At the DFT (r2SCAN) level, Ba3Sn5 [Cmcm] shows a formation energy of -0.72 eV atom⁻¹.

According to DFT (r2SCAN), a (102) slab of LaIr2Ge2 [P4/nmm] has a γ_surf of 1.44 J m⁻².

According to Boltzmann equation in r2SCAN, LaGeSbO6 [P312] has a fraction of the phonon thermal conductivity carried by interband tunneling at 300 K (r2SCAN BTE) of 2.00 %, a r2SCAN Boltzmann-transport lattice thermal conductivity anisotropy (highest/lowest direction) at 300 K of 1.33, a lattice thermal conductivity along the least conductive direction at 300 K (BTE, r2SCAN) of 7.56 W/mK, a mean relative phonon linewidth at 300 K (BTE, r2SCAN) of 1.20 % and an isotropic average of the lattice thermal conductivity at 300 K at the r2SCAN level of 9.22 W/mK.

According to r2SCAN with independent particles and r2SCANh's gap, where absorption reaches 1 per μm, ZnInGaSe4 [I-4] (gap: own, wavelength: 589, thickness: 500) has a photon energy at which the absorption coefficient reaches 1 μm⁻¹ of 2.32 eV.